An O atom (neighbours Zn at 1.90 Å (which has 4 O), Zn at 1.95 Å (3 O), Zn at 2.00 Å (4 O), Zn at 2.09 Å (5 O); 3.51 Å from the defect) at an O vacancy (charge +1; the missing O was bonded to 2 Ga and 1 Zn; nearest metals Ga at 2.3 Å, Zn at 2.7 Å, Ga at 3.2 Å, Ga at 3.3 Å and Zn at 3.5 Å) in am-InGaZnO₄ was studied in LAK on r²SCAN geometries (remark: not checked against measurements; a learned potential made the glass; this form is never the stable one in HSE06), where its ¹⁷O Fermi contact term equals -43.6 MHz, its smallest-magnitude ¹⁷O A-tensor principal component equals -31.7 MHz, its ¹⁷O hyperfine principal value (intermediate in magnitude) equals -31.9 MHz and its largest-magnitude principal value of the ¹⁷O hyperfine tensor equals -67.0 MHz.